V_O with 2 added H near the m-HfO2(001)/a-SiO2 interface, at a depth of 5.9 Å in monoclinic HfO2 from interface 1 / DFT (r2SCAN) (remark: one site in one model; its depth differs with its charge; not checked against measurements) / binding energy (positive if bound) relative to 2 free H atoms (charge +2 before and after) 6.18 eV / binding energy (positive if bound) relative to 2 free H atoms (charge +1 before and after) 4.67 eV / binding energy (positive if bound) relative to 2 free H atoms (charge 0 before and after) 5.72 eV / binding energy (positive if bound) relative to 2 free H atoms (charge -1 before and after) 5.72 eV / binding energy (positive if bound) relative to 2 free H atoms (charge -2 before and after) 6.02 eV / binding energy (positive if bound) relative to 2 free H atoms (Fermi level at mid-gap of monoclinic HfO2) 6.18 eV
V_O–2H complex near the Al2O3/GaN(0001) interface, a-Al2O3/GaN(0001) Ga-face, interface 1, 0.8 Å into the a-Al2O3 / HISS (remark: one site in one model; not checked against measurements) / binding energy (positive if bound) relative to 2 free H atoms (charge +1 before and after) 3.54 eV / binding energy (positive if bound) relative to 2 free H atoms (charge 0 before and after) 4.79 eV / binding energy (positive if bound) relative to 2 free H atoms (Fermi level at the CBM of GaN) 4.79 eV
O vacancy decorated with 2 H atoms near the amorphous Al2O3/amorphous SiO2 interface, distance from interface 1 into the amorphous Al2O3: 2.6 Å / hybrid DFT (HSE06) (remark: one site in one model; the passivant doesn't stay bonded at the defect; not checked against measurements) / binding energy (positive if bound) relative to 2 free H atoms (charge +1 before and after) 3.86 eV
V_N–2H complex near the Al2O3/Al0.25Ga0.75N(0001) interface, 1.5 Å into the Al0.25Ga0.75N from its (0001) gallium-face interface with Al2O3 (interface 1) / hybrid DFT (HSE06) (remark: one site in one model; the defect moves or rebonds away from this site; includes a wider rearrangement of the stack; a lower state of another sort isn't counted; an unsure charge correction; the passivant doesn't stay bonded at the defect; its depth differs with its charge; not checked against measurements) / binding energy (positive if bound) relative to 2 free H atoms (Fermi level at the VBM of Al0.25Ga0.75N) 7.33 eV
V_Si + 2 H near the Si2N2O/Si(001) interface, 3.5 Å deep in Si, measured from interface 1 / DFT (r2SCAN) (remark: one site in one model; a nearby site is lower; a lower state of another sort isn't counted; a broken-symmetry spin state; an unsure charge correction; not checked against measurements) / binding energy (positive if bound) relative to 2 free H atoms (charge +2 before and after) 7.86 eV
V_Si + 2 H near the Si4O5N2/Si(001) interface, 1.0 Å deep in Si, measured from interface 1 / DFT (r2SCAN) (remark: one site in one model; not checked against measurements) / binding energy (positive if bound) relative to 2 free H atoms (charge +1 before and after) 5.61 eV
regular Si-Si bond with added 2 H near the interface of SiO2 on relaxed Si0.5Ge0.5(001), depth in Si0.5Ge0.5 = 0.7 Å, relative to interface 2 / DFT (r2SCAN) (remark: one site in one model; not checked against measurements) / binding energy (positive if bound) relative to 2 free H atoms (charge 0 before and after) 4.76 eV / binding energy (positive if bound) relative to 2 free H atoms (Fermi level at the VBM of Si0.5Ge0.5) 4.76 eV / binding energy (positive if bound) relative to 2 free H atoms (Fermi level at mid-gap of Si0.5Ge0.5) 4.76 eV / binding energy (positive if bound) relative to 2 free H atoms (Fermi level at the CBM of Si0.5Ge0.5) 4.76 eV
Si-site vacancy with 2 H atoms added, near the interface of SiO2 on (001) Si0.75Ge0.25 strained to Si, depth in Si0.75Ge0.25 = 0.9 Å, relative to interface 1 / hybrid DFT (HSE06) (remark: one site in one model; the defect moves or rebonds away from this site; includes a wider rearrangement of the stack; not checked against measurements) / binding energy (positive if bound) relative to 2 free H atoms (charge 0 before and after) 5.74 eV / binding energy (positive if bound) relative to 2 free H atoms (Fermi level at the VBM of Si0.75Ge0.25) 5.74 eV / binding energy (positive if bound) relative to 2 free H atoms (Fermi level at mid-gap of Si0.75Ge0.25) 5.74 eV / binding energy (positive if bound) relative to 2 free H atoms (Fermi level at the CBM of Si0.75Ge0.25) 5.47 eV
N vacancy with added 2 H near the interface of pseudomorphic Al0.25Ga0.75N on GaN(0001), 1.6 Å into the GaN from its (0001) gallium-face interface with Al0.25Ga0.75N (interface 1) / hybrid DFT (HSE06) (remark: one site in one model; the passivant doesn't stay bonded at the defect; its depth differs with its charge; not checked against measurements) / binding energy (positive if bound) relative to 2 free H atoms (charge +3 before and after) 5.36 eV / binding energy (positive if bound) relative to 2 free H atoms (Fermi level at the VBM of GaN) 5.36 eV